Simulation summary

m-O₂Zr, N–N defect pair (NO–NO), charge +3, spin 1/2, on the O site with 3 Zr at a mean 2.09 Å and the O site with 3 Zr at a mean 2.09 Å, about C1 symmetry, nucleus: Zr with 6 O at 2.04 to 2.26 Å and 1 N at 2.49 Å, 2.49 Å from the atom with the most spin / r²SCAN on HSE06 geometries / ⁹¹Zr nuclear quadrupole coupling constant (NQCC): -52.3 MHz / atomic spin population (Voronoi partitioning): 0.022 electrons